Relaxed structures from a DFT study of Co(iPr-amd)2 adsorbed on Co/Si-terminated CoSi(100) precovered with 10.2 H per nm²

They can include metastable forms and reference structures, such as a clean host or a free molecule. Learned potentials proposed many of the starting structures, and made any amorphous part.

A slab (C16Co65H50N4Si64), relaxed in rev-vdW-DF2 with the first 64 atoms held:
199
Lattice="12.4992 0 0 0 12.4992 0 0 0 27.5" pbc="T T F"
Co 0 2.219 6
Co 6.25 2.219 6
Co 3.125 5.344 6
Co 9.374 5.344 6
Co 0 8.469 6
Co 6.25 8.469 6
Co 3.125 11.594 6
Co 9.374 11.594 6
Si 0.983 0 6.055
Si 7.232 0 6.055
Si 4.107 3.125 6.055
Si 10.357 3.125 6.055
Si 0.983 6.25 6.055
Si 7.232 6.25 6.055
Si 4.107 9.374 6.055
Si 10.357 9.374 6.055
Si 4.687 0.58 6.874
Si 10.937 0.58 6.874
Co 2.468 1.562 6.929
Co 8.718 1.562 6.929
Si 1.562 3.704 6.874
Si 7.812 3.704 6.874
Co 5.593 4.687 6.929
Co 11.842 4.687 6.929
Si 4.687 6.829 6.874
Si 10.937 6.829 6.874
Co 2.468 7.812 6.929
Co 8.718 7.812 6.929
Si 1.562 9.954 6.874
Si 7.812 9.954 6.874
Co 5.593 10.937 6.929
Co 11.842 10.937 6.929
Co 4.687 2.468 8.21
Co 10.937 2.468 8.21
Co 1.562 5.593 8.21
Co 7.812 5.593 8.21
Co 4.687 8.718 8.21
Co 10.937 8.718 8.21
Co 1.562 11.842 8.21
Co 7.812 11.842 8.21
Si 0.58 1.562 8.264
Si 6.829 1.562 8.264
Si 3.704 4.687 8.264
Si 9.954 4.687 8.264
Si 0.58 7.812 8.264
Si 6.829 7.812 8.264
Si 3.704 10.937 8.264
Si 9.954 10.937 8.264
Co 5.344 0 9.138
Co 11.594 0 9.138
Si 3.125 0.983 9.084
Si 9.374 0.983 9.084
Co 2.219 3.125 9.138
Co 8.469 3.125 9.138
Si 0 4.107 9.084
Si 6.25 4.107 9.084
Co 5.344 6.25 9.138
Co 11.594 6.25 9.138
Si 3.125 7.232 9.084
Si 9.374 7.232 9.084
Co 2.219 9.374 9.138
Co 8.469 9.374 9.138
Si 0 10.357 9.084
Si 6.25 10.357 9.084
Co 0.009 2.192 10.429
Co 6.215 2.218 10.422
Co 3.113 5.326 10.416
Co 9.367 5.347 10.417
Co 6.261 8.446 10.421
Co 0.009 8.47 10.427
Co 3.131 11.603 10.442
Co 9.4 11.603 10.442
Si 7.243 0 10.481
Si 4.08 3.1 10.514
Si 10.36 3.125 10.461
Si 0.975 6.247 10.476
Si 7.232 6.254 10.482
Si 4.107 9.369 10.477
Si 10.373 9.39 10.51
Si 0.983 12.484 10.528
Si 4.686 0.577 11.301
Si 10.979 0.555 11.325
Si 1.548 3.67 11.289
Si 7.797 3.724 11.263
Co 11.852 4.659 11.308
Si 4.679 6.806 11.28
Si 10.955 6.826 11.288
Co 2.481 7.792 11.315
Si 7.848 9.95 11.279
Si 1.574 9.955 11.299
Co 5.627 10.903 11.286
Co 2.471 1.534 11.38
Co 8.704 1.576 11.353
Co 5.564 4.672 11.377
Co 8.74 7.82 11.373
Co 11.865 10.929 11.398
Co 10.975 2.465 12.599
Co 1.574 5.596 12.6
Co 7.807 5.61 12.627
Co 4.743 8.682 12.608
Co 7.891 11.823 12.623
Si 6.785 1.605 12.699
Co 4.623 2.431 12.733
Si 3.656 4.687 12.723
Si 9.932 4.669 12.729
Si 6.84 7.814 12.719
Co 10.979 8.733 12.661
Si 3.737 10.976 12.736
Co 1.609 11.801 12.693
Si 0.611 1.468 12.843
Si 0.595 7.894 12.778
Si 10.022 10.975 12.843
Si 9.451 0.953 13.445
Co 11.607 6.146 13.433
Co 2.338 9.252 13.449
Si 6.334 10.235 13.386
Co 5.446 12.399 13.411
Co 2.155 3.066 13.516
Co 8.395 3.108 13.481
Si 0.041 4.037 13.476
Si 6.271 3.98 13.483
Si 3.168 7.122 13.469
Si 9.484 7.095 13.482
Co 5.329 6.159 13.576
Co 8.475 9.293 13.579
Si 3.209 0.811 13.686
Si 0.156 10.265 13.701
Co 11.561 12.461 13.693
H 7.057 0.015 13.865
H 6.992 6.265 13.917
H 0.701 6.353 13.868
H 10.124 9.36 13.935
H 11.332 2.949 14.031
H 3.851 9.226 13.976
H 3.717 2.886 14.082
H 8.54 1.942 14.564
H 8.534 8.109 14.627
H 8.565 3.926 14.715
H 5.463 4.963 14.663
H 11.764 5.044 14.665
H 1.899 3.737 14.818
H 5.122 6.912 14.847
Co 1.171 0.709 14.948
H 2.21 9.57 14.887
H 8.285 9.977 14.892
H 12.311 8.043 15.213
H 5.796 0.063 15.426
H 3.677 11.034 15.362
N 12.351 10.053 15.538
N 3.155 0.52 15.565
H 10.18 2.415 15.568
N 11.838 12.354 15.667
H 9.064 0.137 15.876
H 11.904 2.57 15.965
C 12.326 8.673 16.117
C 3.849 11.813 16.121
H 4.966 2.319 16.208
C 10.941 2.181 16.314
H 10.151 8.771 16.27
H 5.852 11.012 16.326
C 12.154 11.15 16.265
C 5.359 11.994 16.282
C 2.991 1.584 16.483
H 0.687 4.443 16.495
C 11.032 0.699 16.637
H 1.975 8.639 16.57
N 1.741 1.823 16.705
C 9.631 0.101 16.819
H 1.123 7.106 16.802
C 11.006 8.371 16.833
H 10.885 7.278 16.894
C 1.04 8.196 16.934
C 4.196 2.321 16.993
H 9.651 11.547 17.134
H 5.632 0.053 17.192
H 10.655 2.722 17.232
H 3.956 3.36 17.242
H 2.323 4.602 17.16
H 2.155 11.121 17.262
C 1.308 4.24 17.377
C 3.218 11.324 17.416
H 11.551 0.649 17.604
H 9.072 0.68 17.571
H 3.704 10.386 17.728
C 1.273 2.756 17.757
C 12.274 11.055 17.773
H 4.624 1.841 17.887
H 0.215 2.497 17.888
H 10.975 8.769 17.858
H 0.94 8.381 18.015
H 0.303 10.148 18.06
H 0.907 4.828 18.217
H 0.345 11.912 18.156
H 3.327 12.052 18.237
H 11.296 11.053 18.273
C 1.932 2.489 19.118
H 2.952 2.887 19.192
H 1.963 1.41 19.334
H 1.332 2.973 19.902

A slab (C16Co65H50N4Si64, net moment 1.4 μB), relaxed in rev-vdW-DF2 with the first 64 atoms held:
199
Lattice="12.4992 0 0 0 12.4992 0 0 0 27.5" pbc="T T F"
Co 0 2.219 6
Co 6.25 2.219 6
Co 3.125 5.344 6
Co 9.374 5.344 6
Co 0 8.469 6
Co 6.25 8.469 6
Co 3.125 11.594 6
Co 9.374 11.594 6
Si 0.983 0 6.055
Si 7.232 0 6.055
Si 4.107 3.125 6.055
Si 10.357 3.125 6.055
Si 0.983 6.25 6.055
Si 7.232 6.25 6.055
Si 4.107 9.374 6.055
Si 10.357 9.374 6.055
Si 4.687 0.58 6.874
Si 10.937 0.58 6.874
Co 2.468 1.562 6.929
Co 8.718 1.562 6.929
Si 1.562 3.704 6.874
Si 7.812 3.704 6.874
Co 5.593 4.687 6.929
Co 11.842 4.687 6.929
Si 4.687 6.829 6.874
Si 10.937 6.829 6.874
Co 2.468 7.812 6.929
Co 8.718 7.812 6.929
Si 1.562 9.954 6.874
Si 7.812 9.954 6.874
Co 5.593 10.937 6.929
Co 11.842 10.937 6.929
Co 4.687 2.468 8.21
Co 10.937 2.468 8.21
Co 1.562 5.593 8.21
Co 7.812 5.593 8.21
Co 4.687 8.718 8.21
Co 10.937 8.718 8.21
Co 1.562 11.842 8.21
Co 7.812 11.842 8.21
Si 0.58 1.562 8.264
Si 6.829 1.562 8.264
Si 3.704 4.687 8.264
Si 9.954 4.687 8.264
Si 0.58 7.812 8.264
Si 6.829 7.812 8.264
Si 3.704 10.937 8.264
Si 9.954 10.937 8.264
Co 5.344 0 9.138
Co 11.594 0 9.138
Si 3.125 0.983 9.084
Si 9.374 0.983 9.084
Co 2.219 3.125 9.138
Co 8.469 3.125 9.138
Si 0 4.107 9.084
Si 6.25 4.107 9.084
Co 5.344 6.25 9.138
Co 11.594 6.25 9.138
Si 3.125 7.232 9.084
Si 9.374 7.232 9.084
Co 2.219 9.374 9.138
Co 8.469 9.374 9.138
Si 0 10.357 9.084
Si 6.25 10.357 9.084
Co 0.015 2.193 10.44
Co 6.223 2.225 10.417
Co 3.113 5.321 10.423
Co 9.368 5.348 10.414
Co 0.006 8.468 10.422
Co 6.253 8.458 10.421
Co 3.139 11.596 10.42
Co 9.395 11.598 10.437
Si 7.241 0.002 10.479
Si 4.086 3.109 10.499
Si 10.364 3.126 10.456
Si 0.975 6.235 10.487
Si 7.229 6.257 10.481
Si 4.108 9.371 10.482
Si 10.366 9.389 10.506
Si 0.993 12.48 10.517
Si 10.975 0.544 11.327
Si 4.68 0.569 11.291
Co 8.717 1.574 11.343
Si 1.566 3.656 11.334
Si 7.802 3.72 11.263
Co 11.859 4.654 11.308
Si 4.676 6.804 11.285
Si 10.949 6.825 11.279
Co 2.478 7.781 11.32
Si 1.575 9.938 11.285
Si 7.831 9.958 11.289
Co 5.621 10.921 11.317
Co 2.485 1.538 11.389
Co 5.571 4.675 11.374
Co 8.724 7.825 11.37
Co 11.857 10.921 11.4
Co 10.977 2.467 12.591
Co 1.576 5.576 12.631
Co 7.814 5.61 12.62
Co 4.736 8.685 12.615
Co 10.966 8.721 12.642
Co 1.631 11.758 12.633
Co 7.867 11.838 12.623
Si 6.81 1.583 12.685
Co 4.666 2.437 12.678
Si 3.66 4.668 12.74
Si 9.935 4.67 12.727
Si 6.832 7.835 12.719
Si 0.593 1.483 12.764
Si 0.588 7.9 12.77
Si 3.752 10.965 12.762
Si 9.999 10.97 12.834
Si 9.451 0.954 13.444
Co 11.593 6.15 13.421
Co 8.412 3.108 13.48
Si 0.027 4.041 13.486
Si 6.29 3.972 13.475
Si 3.174 7.119 13.473
Si 9.472 7.101 13.473
Co 2.34 9.254 13.452
Si 6.309 10.264 13.476
Co 5.441 12.399 13.45
Co 5.346 6.164 13.56
Co 8.464 9.306 13.58
Co 2.163 3.021 13.683
Si 0.163 10.267 13.706
Co 11.552 12.429 13.674
Si 3.302 0.832 13.765
H 7.005 6.272 13.908
H 0.68 6.364 13.867
H 10.11 9.359 13.919
H 3.887 2.797 14
H 11.327 2.925 14.028
H 3.855 9.23 13.986
H 6.984 12.363 13.969
H 8.602 1.977 14.583
H 5.497 4.956 14.639
H 8.526 8.11 14.62
Co 1.25 0.607 14.694
H 8.616 3.92 14.713
H 11.668 5.095 14.652
H 5.401 0.38 14.838
H 5.145 6.922 14.827
H 2.216 9.655 14.87
H 8.32 10.013 14.887
H 12.393 7.99 15.143
H 2.036 5.152 15.458
N 12.266 9.986 15.513
H 10.524 2.531 15.616
N 2.393 3.155 15.693
H 3.865 11.559 15.655
N 11.721 12.256 15.706
N 2.987 0.899 15.778
H 9.017 0.39 15.885
H 12.253 2.359 16.038
C 12.33 8.597 16.059
H 10.151 8.562 16.22
C 2.218 4.495 16.323
C 11.946 11.038 16.269
C 2.803 2.124 16.402
C 11.222 2.157 16.371
H 4.389 4.717 16.491
H 1.959 8.774 16.547
C 3.607 12.229 16.491
H 0.055 4.67 16.591
H 10.962 7.041 16.64
C 11.035 0.683 16.673
H 1.275 7.161 16.715
C 11.028 8.137 16.728
H 1.792 11.101 16.737
C 9.554 0.322 16.841
H 5.49 0.84 16.78
H 3.463 6.153 16.937
C 1.072 8.226 16.883
C 3.48 5.055 17.007
H 5.569 11.611 17.138
C 4.932 0.005 17.227
C 0.959 4.585 17.208
H 9.405 11.798 17.213
H 11.044 2.733 17.293
C 2.633 11.437 17.352
H 9.073 1.021 17.543
H 11.518 0.543 17.65
H 3.143 10.541 17.739
H 1.015 5.475 17.85
H 10.972 8.391 17.796
C 11.904 10.844 17.771
C 3.095 2.223 17.88
H 0.829 3.713 17.862
H 4.16 2.44 18.041
H 0.944 8.365 17.969
H 3.557 4.794 18.07
H 12.388 9.913 18.054
H 10.878 10.83 18.16
H 2.243 11.996 18.216
H 4.788 0.208 18.297
H 12.442 11.652 18.279
H 2.864 1.286 18.391
H 2.52 3.018 18.353

A slab (C16Co65H50N4Si64, net moment 1.3 μB), relaxed in rev-vdW-DF2 with the first 64 atoms held:
199
Lattice="12.4992 0 0 0 12.4992 0 0 0 27.5" pbc="T T F"
Co 0 2.219 6
Co 6.25 2.219 6
Co 3.125 5.344 6
Co 9.374 5.344 6
Co 0 8.469 6
Co 6.25 8.469 6
Co 3.125 11.594 6
Co 9.374 11.594 6
Si 0.983 0 6.055
Si 7.232 0 6.055
Si 4.107 3.125 6.055
Si 10.357 3.125 6.055
Si 0.983 6.25 6.055
Si 7.232 6.25 6.055
Si 4.107 9.374 6.055
Si 10.357 9.374 6.055
Si 4.687 0.58 6.874
Si 10.937 0.58 6.874
Co 2.468 1.562 6.929
Co 8.718 1.562 6.929
Si 1.562 3.704 6.874
Si 7.812 3.704 6.874
Co 5.593 4.687 6.929
Co 11.842 4.687 6.929
Si 4.687 6.829 6.874
Si 10.937 6.829 6.874
Co 2.468 7.812 6.929
Co 8.718 7.812 6.929
Si 1.562 9.954 6.874
Si 7.812 9.954 6.874
Co 5.593 10.937 6.929
Co 11.842 10.937 6.929
Co 4.687 2.468 8.21
Co 10.937 2.468 8.21
Co 1.562 5.593 8.21
Co 7.812 5.593 8.21
Co 4.687 8.718 8.21
Co 10.937 8.718 8.21
Co 1.562 11.842 8.21
Co 7.812 11.842 8.21
Si 0.58 1.562 8.264
Si 6.829 1.562 8.264
Si 3.704 4.687 8.264
Si 9.954 4.687 8.264
Si 0.58 7.812 8.264
Si 6.829 7.812 8.264
Si 3.704 10.937 8.264
Si 9.954 10.937 8.264
Co 5.344 0 9.138
Co 11.594 0 9.138
Si 3.125 0.983 9.084
Si 9.374 0.983 9.084
Co 2.219 3.125 9.138
Co 8.469 3.125 9.138
Si 0 4.107 9.084
Si 6.25 4.107 9.084
Co 5.344 6.25 9.138
Co 11.594 6.25 9.138
Si 3.125 7.232 9.084
Si 9.374 7.232 9.084
Co 2.219 9.374 9.138
Co 8.469 9.374 9.138
Si 0 10.357 9.084
Si 6.25 10.357 9.084
Co 0.02 2.21 10.415
Co 6.24 2.222 10.417
Co 3.116 5.334 10.425
Co 9.376 5.337 10.419
Co 6.262 8.452 10.428
Co 12.493 8.475 10.421
Co 3.124 11.599 10.441
Co 9.4 11.598 10.432
Si 7.238 0.003 10.466
Si 4.095 3.119 10.511
Si 10.367 3.113 10.455
Si 0.988 6.252 10.475
Si 7.244 6.261 10.495
Si 4.107 9.385 10.486
Si 10.364 9.398 10.499
Si 0.98 12.488 10.519
Si 10.977 0.537 11.317
Si 4.669 0.577 11.301
Co 8.707 1.574 11.326
Si 1.58 3.7 11.287
Si 7.801 3.704 11.274
Co 11.858 4.676 11.32
Si 4.696 6.806 11.278
Si 10.942 6.8 11.283
Co 2.501 7.805 11.324
Si 7.833 9.936 11.299
Si 1.555 9.964 11.297
Co 5.614 10.917 11.302
Co 2.463 1.545 11.358
Co 5.586 4.681 11.37
Co 8.759 7.821 11.391
Co 11.828 10.919 11.418
Co 10.957 2.432 12.549
Co 4.682 2.446 12.646
Co 1.539 5.638 12.635
Co 7.885 5.564 12.65
Co 4.759 8.691 12.617
Co 11.014 8.664 12.649
Co 7.854 11.827 12.559
Si 9.985 4.568 12.724
Si 6.848 7.736 12.739
Si 0.61 7.858 12.686
Co 1.573 11.815 12.659
Si 0.582 1.483 12.813
Si 6.818 1.525 12.769
Si 3.667 4.624 12.831
Si 3.695 10.987 12.793
Si 9.984 10.929 12.936
Si 9.425 0.906 13.403
Si 0.061 3.936 13.408
Si 3.216 7.132 13.447
Co 2.253 9.3 13.444
Si 6.277 10.331 13.442
Co 5.37 12.428 13.389
Co 2.18 3.047 13.465
Co 8.429 3.05 13.497
Si 6.298 3.996 13.473
Co 11.572 6.091 13.539
Co 5.301 6.162 13.53
Si 9.472 7.138 13.53
Co 8.438 9.319 13.613
Si 3.247 0.939 13.742
Si 0.101 10.279 13.731
Co 11.582 12.425 13.683
H 0.727 6.321 13.938
H 8.275 6.055 14.123
H 11.149 8.993 14.101
H 5.1 9.245 14.082
H 9.28 10.274 14.498
H 8.489 1.939 14.576
H 11.739 4.934 14.611
H 2.484 8.167 14.578
H 2.424 10.144 14.647
H 2.545 3.72 14.746
H 5.63 5.075 14.659
H 8.761 8.159 14.687
H 7.405 9.658 14.696
H 8.496 3.749 14.805
H 10.774 6.59 14.752
H 5.261 6.887 14.829
Co 1.128 0.834 14.961
H 5.9 0.237 15.234
H 10.337 2.453 15.291
H 0.153 8.144 15.36
H 3.825 11.166 15.495
N 3.221 0.635 15.623
N 12.453 10.156 15.613
N 11.853 12.43 15.662
H 9.107 0.16 15.859
H 11.987 2.653 15.862
C 10.994 2.282 16.143
H 4.942 2.554 16.187
H 0.889 4.582 16.233
C 0.096 8.807 16.237
C 4.023 12.007 16.181
C 5.536 12.247 16.178
H 6.071 11.292 16.29
C 12.236 11.271 16.304
H 10.431 8.602 16.387
C 3.019 1.718 16.5
C 11.057 0.83 16.583
N 1.766 1.975 16.686
H 2.226 9.105 16.67
C 9.659 0.243 16.808
H 1.629 7.458 16.927
H 5.869 0.417 16.986
C 4.209 2.485 17.006
H 10.609 2.891 16.979
C 11.328 8.398 16.992
C 1.376 8.523 17.045
H 2.419 4.784 17.099
C 1.382 4.436 17.204
H 11.364 7.316 17.192
H 9.692 11.734 17.247
H 3.94 3.499 17.313
H 9.078 0.897 17.478
H 11.578 0.841 17.552
H 2.468 11.379 17.556
C 3.543 11.589 17.569
C 1.282 2.977 17.662
H 0.209 2.762 17.753
C 12.41 11.27 17.806
H 4.696 1.983 17.857
H 0.879 5.075 17.947
H 4.069 10.674 17.883
H 11.224 8.916 17.957
H 1.26 8.705 18.124
H 0.464 10.393 18.137
H 0.473 12.162 18.113
H 11.446 11.281 18.334
H 3.737 12.364 18.328
C 1.861 2.755 19.067
H 2.901 3.09 19.167
H 1.814 1.69 19.342
H 1.259 3.319 19.795

A slab (C16Co65H50N4Si64, net moment 2 μB), relaxed in rev-vdW-DF2 with the first 64 atoms held:
199
Lattice="12.4992 0 0 0 12.4992 0 0 0 27.5" pbc="T T F"
Co 0 2.219 6
Co 6.25 2.219 6
Co 3.125 5.344 6
Co 9.374 5.344 6
Co 0 8.469 6
Co 6.25 8.469 6
Co 3.125 11.594 6
Co 9.374 11.594 6
Si 0.983 0 6.055
Si 7.232 0 6.055
Si 4.107 3.125 6.055
Si 10.357 3.125 6.055
Si 0.983 6.25 6.055
Si 7.232 6.25 6.055
Si 4.107 9.374 6.055
Si 10.357 9.374 6.055
Si 4.687 0.58 6.874
Si 10.937 0.58 6.874
Co 2.468 1.562 6.929
Co 8.718 1.562 6.929
Si 1.562 3.704 6.874
Si 7.812 3.704 6.874
Co 5.593 4.687 6.929
Co 11.842 4.687 6.929
Si 4.687 6.829 6.874
Si 10.937 6.829 6.874
Co 2.468 7.812 6.929
Co 8.718 7.812 6.929
Si 1.562 9.954 6.874
Si 7.812 9.954 6.874
Co 5.593 10.937 6.929
Co 11.842 10.937 6.929
Co 4.687 2.468 8.21
Co 10.937 2.468 8.21
Co 1.562 5.593 8.21
Co 7.812 5.593 8.21
Co 4.687 8.718 8.21
Co 10.937 8.718 8.21
Co 1.562 11.842 8.21
Co 7.812 11.842 8.21
Si 0.58 1.562 8.264
Si 6.829 1.562 8.264
Si 3.704 4.687 8.264
Si 9.954 4.687 8.264
Si 0.58 7.812 8.264
Si 6.829 7.812 8.264
Si 3.704 10.937 8.264
Si 9.954 10.937 8.264
Co 5.344 0 9.138
Co 11.594 0 9.138
Si 3.125 0.983 9.084
Si 9.374 0.983 9.084
Co 2.219 3.125 9.138
Co 8.469 3.125 9.138
Si 0 4.107 9.084
Si 6.25 4.107 9.084
Co 5.344 6.25 9.138
Co 11.594 6.25 9.138
Si 3.125 7.232 9.084
Si 9.374 7.232 9.084
Co 2.219 9.374 9.138
Co 8.469 9.374 9.138
Si 0 10.357 9.084
Si 6.25 10.357 9.084
Co 0.007 2.194 10.423
Co 6.214 2.219 10.425
Co 3.114 5.331 10.413
Co 9.368 5.346 10.418
Co 6.259 8.447 10.421
Co 0.005 8.475 10.426
Co 3.135 11.599 10.436
Co 9.4 11.602 10.442
Si 7.241 0.002 10.484
Si 4.08 3.1 10.516
Si 10.361 3.122 10.47
Si 0.974 6.248 10.473
Si 7.232 6.254 10.482
Si 4.107 9.369 10.479
Si 10.371 9.388 10.512
Si 0.985 12.479 10.518
Si 4.685 0.578 11.306
Si 10.978 0.556 11.327
Si 1.546 3.67 11.289
Si 7.797 3.722 11.264
Co 11.853 4.656 11.313
Si 4.678 6.807 11.282
Si 10.956 6.822 11.29
Co 2.481 7.791 11.312
Si 1.573 9.949 11.296
Si 7.846 9.951 11.279
Co 5.626 10.904 11.289
Co 2.478 1.522 11.358
Co 8.705 1.576 11.356
Co 5.56 4.673 11.38
Co 8.738 7.819 11.372
Co 11.859 10.929 11.405
Co 10.996 2.461 12.615
Co 1.577 5.608 12.592
Co 7.81 5.609 12.626
Co 4.742 8.685 12.611
Co 7.888 11.824 12.626
Si 6.781 1.609 12.709
Co 4.617 2.438 12.741
Si 3.653 4.691 12.734
Si 9.936 4.665 12.737
Si 6.84 7.816 12.718
Co 10.977 8.725 12.662
Si 3.733 10.986 12.741
Co 1.608 11.788 12.665
Si 0.618 1.449 12.809
Si 0.593 7.895 12.778
Si 10.014 10.965 12.846
Si 9.453 0.955 13.443
Co 11.612 6.141 13.438
Co 2.334 9.253 13.449
Si 6.334 10.236 13.387
Co 5.442 12.399 13.415
Co 2.148 3.05 13.473
Co 8.395 3.109 13.483
Si 0.059 4.043 13.494
Si 6.273 3.985 13.485
Si 3.169 7.123 13.468
Si 9.486 7.091 13.481
Co 5.337 6.167 13.575
Co 8.474 9.291 13.581
Si 3.192 0.829 13.705
Si 0.157 10.27 13.721
Co 11.564 12.432 13.682
H 7.05 0.021 13.871
H 0.714 6.33 13.872
H 6.998 6.263 13.917
H 10.121 9.355 13.938
H 3.85 9.242 13.973
H 11.381 2.934 14.051
H 3.707 2.961 14.094
H 8.552 1.946 14.565
H 8.532 8.104 14.626
H 1.399 3.538 14.727
H 8.569 3.926 14.717
H 5.466 4.97 14.662
H 11.765 5.054 14.676
H 5.143 6.924 14.844
H 2.193 9.561 14.886
H 8.288 9.973 14.895
Co 1.087 0.743 14.977
H 12.373 8.039 15.216
H 3.596 11.038 15.381
H 5.767 12.489 15.43
N 3.133 0.539 15.569
H 10.205 2.441 15.578
N 12.338 10.047 15.557
N 11.754 12.327 15.702
H 8.995 0.15 15.859
H 11.912 2.538 16.062
C 12.349 8.66 16.125
C 3.794 11.82 16.132
H 4.988 2.303 16.152
H 10.17 8.69 16.25
C 12.067 11.125 16.291
C 5.31 11.948 16.293
C 10.921 2.172 16.357
H 5.769 10.95 16.351
C 3.002 1.61 16.493
H 0.718 4.47 16.542
H 1.992 8.692 16.601
C 10.954 0.684 16.664
C 9.535 0.122 16.817
N 1.769 1.851 16.784
H 1.186 7.135 16.828
H 10.94 7.203 16.843
C 11.029 8.301 16.814
C 4.238 2.33 16.956
C 1.067 8.222 16.956
H 2.396 4.61 17.096
H 5.603 0.009 17.194
H 4.028 3.376 17.203
H 9.526 11.574 17.153
H 10.612 2.707 17.271
H 2.074 11.223 17.294
C 1.389 4.282 17.391
C 3.149 11.367 17.436
H 8.967 0.727 17.541
H 11.454 0.613 17.64
H 3.588 10.408 17.748
H 4.677 1.85 17.845
C 1.345 2.812 17.824
H 10.971 8.669 17.849
C 12.147 11.011 17.8
H 0.285 2.57 17.991
H 0.953 8.407 18.035
H 0.173 10.102 18.09
H 1.055 4.911 18.231
H 0.208 11.863 18.208
H 11.158 11.001 18.277
H 3.304 12.093 18.251
C 2.043 2.579 19.172
H 3.071 2.961 19.197
H 2.062 1.507 19.42
H 1.478 3.098 19.96
